1. AgF (argentous fluoride) (Fm-3m), on the lattice of NaF: LDA average Fermi velocity 2.380 10⁵ m/s
2. CoPtNi2Si4 (P21/m), +0.8% biaxial strain in the (001) plane: PBE density of states within about 0.4 eV of the Fermi energy 0.308 states/eV per atom, elastic strain energy 1.516 meV per atom, average in-plane stress (tensile positive) 2.369 GPa
3. ordered Hg0.5Cd0.5S (P3m1): PET-OMat-S (machine-learned potential) formation energy from the elements -0.4 eV/atom
4. SnSe2 (stannic selenide), nanosheet: WC electron affinity 5.3 eV
5. intermetallic CoCu (Pm-3m): r²SCAN density of states within about 0.2 eV of the Fermi energy 0.821 states/eV per atom, average Fermi velocity 3.615 10⁵ m/s, spin polarization around the Fermi energy -63.57 %, largest local spin magnetic moment μ_spin 1.831 μB
6. ZrW4Ti3Si8 (zirconium tungsten titanium silicide) (Pm): r²SCAN magnetic moment per atom 0.0 μB/atom
7. RuCoNiPdSi8 (R3m): PBE density of states within about 0.4 eV of the Fermi energy 0.297 states/eV per atom
8. LuLa4Sc3Si4 (lutetium lanthanum scandium silicide) (C2/m), -0.5% uniaxial strain along [001]: PBEsol density of states within about 0.4 eV of the Fermi energy 1.089 states/eV per atom, elastic strain energy 0.237 meV per atom, uniaxial normal stress (compression negative) -0.576 GPa
9. RhCo2 (P-3m1), +1% biaxial strain in the (0001) plane: SevenNet-l3i5 (machine-learned potential) elastic strain energy 1.465 meV per atom, average in-plane stress (tensile positive) 1.834 GPa
10. Ge5OSe4 (I4/mmm): PBEsol volume 20 A^3/atom
11. Ta2NbSi6 (tantalum niobium silicide) (C222), at 7.5 GPa: SevenNet-l3i5 (machine-learned potential) volume 14 A^3/atom
12. WMoO2S2 (P-6m2): PBE+D3(BJ) unit cell dimension a 2.970 angstrom, c 11.23 angstrom, mass per unit volume 7.276 g/cm^3, average distance from each atom to its closest neighbor 2.232 angstrom, distance from sulfur to the closest atom in its first coordination shell 2.377 angstrom, distance from sulfur to the furthest atom in its first coordination sphere 2.377 angstrom
13. PdPt2Te3 (Cmc21), -2% biaxial strain in the (001) plane: PBE volume 22 A^3/atom
14. 4H-carborundum (P63mc), started as P63mc (form 1): rev-vdW-DF2 G_Hill 187.1 GPa, Young's modulus (Voigt–Reuss–Hill average) 435.2 GPa, total energy with respect to the P-6m2 structure -530.6 meV per atom, ν_H 0.163, Vickers hardness H_V from an empirical formula 28.25 GPa [experiment: Young's modulus = 480 GPa (4H, single crystal, 298 K, p-type layer, doubly-clamped beams, resonant beam frequency), Poisson's ratio = 0.14 (4H), Knoop hardness = 24.47 GPa (4-layer polytype, ceramic, 300 g load, mixed 4H/6H, powder with 0.22 wt% O); SiC (phase not stated): shear modulus = 168 GPa (298 K)]
15. intermetallic Fe2Co3Ag3 (P4mm), +2.4% uniaxial strain along [100]: EAM (force field) volume 14 A^3/atom
16. Gd2Au2GaAs (gadolinium gold gallium arsenide) (P-6m2): SevenNet-0 (machine-learned potential) frequency of the lowest Γ-point optical mode (negative values denote imaginary frequencies) -41.81 1/cm